First-principles data

## Sr6ZrO8 in Fm-3m
r2SCAN results
mean linear thermal expansivity at 1000 K: 12.2 ppm/°C
mean linear thermal expansivity at 1300 K: 12.2 ppm/°C